DFT results

Compound, Case, Theory, Remark, Result
single Br atom inserted into amorphous Ta2N, "in one cell, at the highest saddle of the easiest endless path, with nearby atoms Ta 2.42, Ta 2.43, Ta 2.56, N 2.66, Ta 2.67, N 2.72, N 2.73, Ta 2.76, Ta 2.95 Å away, without zero-point energy", PBEsol on rescaled r²SCAN geometries, not checked against measurements; an unconverged hop may be higher; for H in metallic glasses such barriers are mostly above the measured ones; a learned potential made the glass, Ea for permeation from Br2(g) per atom 4.70 eV
single H atom inserted into amorphous W64B20N16, "in one cell, at the highest saddle of the easiest endless path, with nearby atoms W 1.86, B 1.93, W 1.94, W 2.22, W 2.35 Å away, without zero-point energy", DFT (r2SCAN), not checked against measurements; for H in metallic glasses such barriers are mostly above the measured ones; a learned potential made the glass, Ea for permeation from H2(g) per atom 0.80 eV; diffusivity activation energy (Ea) 0.89 eV
an extra F atom in amorphous Ti47N33O20, "in one cell, at the highest saddle of the easiest endless path, with nearby atoms Ti 2.01, Ti 2.16, O 2.28, Ti 2.42, Ti 2.47 Å away, without zero-point energy", RPBE on rescaled r²SCAN geometries, "not checked against measurements; the glass itself settled at a saddle, which makes this unsure; a cell of the glass isn't fully settled; the settled glass's own saddles weren't calculated, which makes the barrier unsure; for H in metallic glasses such barriers are mostly above the measured ones; a learned potential made the glass", Ea for permeation from F2(g) per atom -2.20 eV
single F atom inserted into amorphous Ir45Ta55, "one simulation cell, highest-energy saddle on the lowest-barrier system-spanning path, near neighbours Ta 2.06, 2.07, 2.10, 2.43 Å, without ZPE", DFT (r2SCAN), not checked against measurements; the search's rougher settings may have chosen the wrong site or path; an unconverged hop may be higher; for H in metallic glasses such barriers are mostly above the measured ones; a learned potential made the glass, Ea for permeation from F2(g) per atom -0.80 eV
single N atom inserted into amorphous Ru72B28, "mean of the supercells, without zero-point correction", PBEsol on rescaled r²SCAN geometries, not checked against measurements; an unconverged hop may be higher; for H in metallic glasses such barriers are mostly above the measured ones; a learned potential made the glass, Ea for permeation from N2(g) per atom 1.62 eV
single O atom inserted into amorphous Ru50Ti50, "mean of the supercells, without zero-point correction", DFT (r2SCAN), not checked against measurements; for H in metallic glasses such barriers are mostly above the measured ones; a learned potential made the glass, activation energy for permeation per atom relative to triplet O2 gas -2.56 eV; diffusivity activation energy (Ea) 1.88 eV
single F atom inserted into amorphous Ta50N32O18, "highest transition state along the easiest infinite diffusion path in a single cell, Ta neighbor distances 2.00/2.12/2.19 Å, no ZPVE", PBEsol on rescaled r²SCAN geometries, "not checked against measurements; a cell of the glass isn't fully settled; the settled glass's own saddles weren't calculated, which makes the barrier unsure; for H in metallic glasses such barriers are mostly above the measured ones; a learned potential made the glass", Ea for permeation from F2(g) per atom -1.58 eV; diffusivity activation energy (Ea) 3.03 eV
single F atom inserted into amorphous Ru70Ta30, "single model, transition state limiting the easiest long-range path, neighbours Ta (2.04 Å), Ta (2.06 Å), Ru (2.24 Å), ZPE not included", PBEsol on rescaled r²SCAN geometries, not checked against measurements; for H in metallic glasses such barriers are mostly above the measured ones; a learned potential made the glass, Ea for permeation from F2(g) per atom 0.74 eV
single He atom inserted into amorphous W2N, "mean of the supercells, without zero-point correction", RPBE on rescaled r²SCAN geometries, not checked against measurements; leaves out a cell with no converged saddle; for H in metallic glasses such barriers are mostly above the measured ones; a learned potential made the glass, "activation energy for permeation per atom, referenced to gaseous He 4.25 eV; diffusivity activation energy (Ea) 3.04 eV"
an extra Cl atom in amorphous Mo2C, "in one cell, at the highest saddle of the easiest endless path, with nearby atoms Mo 2.34, Mo 2.39, Mo 2.39, Mo 2.53, C 2.64, Mo 2.87 Å away, without zero-point energy", PBEsol on rescaled r²SCAN geometries, not checked against measurements; an unconverged hop may be higher; for H in metallic glasses such barriers are mostly above the measured ones; a learned potential made the glass, Ea for permeation from Cl2(g) per atom 3.67 eV
an extra F atom in amorphous Ti42C17N41, "in one cell, at the highest saddle of the easiest endless path, with nearby atoms Ti 1.99, Ti 2.03, Ti 2.50 Å away, without zero-point energy", RPBE on rescaled r²SCAN geometries, "not checked against measurements; a cell of the glass isn't fully settled; the settled glass's own saddles weren't calculated, which makes the barrier unsure; for H in metallic glasses such barriers are mostly above the measured ones; a learned potential made the glass", Ea for permeation from F2(g) per atom -1.07 eV
single B atom inserted into amorphous Ta36Si14N50, "in one cell, at the highest saddle of the easiest endless path, with nearby atoms N 1.54, N 1.57, Si 2.08, Ta 2.34, Ta 2.34, Ta 2.79 Å away, without zero-point energy", RPBE on rescaled r²SCAN geometries, "not checked against measurements; the glass itself settled at a saddle, which makes this unsure; for H in metallic glasses such barriers are mostly above the measured ones; a learned potential made the glass", "Q_perm per atom, from α-rhombohedral B 2.71 eV"
single N atom inserted into amorphous W36Si14N50, "highest transition state along the easiest infinite diffusion path in a single cell, W neighbor distances 1.78/1.95/2.42 Å, no ZPVE", PBEsol on rescaled r²SCAN geometries, "not checked against measurements; an unconverged hop may be higher; exchange with the host's own atoms wasn't searched, and may be easier; for H in metallic glasses such barriers are mostly above the measured ones; a learned potential made the glass", Ea for permeation from N2(g) per atom 2.17 eV; diffusivity activation energy (Ea) 4.09 eV
an extra Br atom in amorphous Ti37Al27C36, "in one cell, at the highest saddle of the easiest endless path, with nearby atoms Al 2.35, Ti 2.44, Al 2.60, Ti 2.64, Al 2.69 Å away, without zero-point energy", RPBE on rescaled r²SCAN geometries, not checked against measurements; for H in metallic glasses such barriers are mostly above the measured ones; a learned potential made the glass, Ea for permeation from Br2(g) per atom 4.02 eV
single He atom inserted into amorphous WSi2, "mean of the supercells, without zero-point correction", DFT (r2SCAN), not checked against measurements; for H in metallic glasses such barriers are mostly above the measured ones; a learned potential made the glass, "activation energy for permeation per atom, referenced to gaseous He 3.77 eV"